Ca4Mn5O18Sr2Ti [No. 147] by r2SCAN+U => theoretical density 4.90 g/cm3, E_hull (compound itself excluded from the hull) 24 meV per atom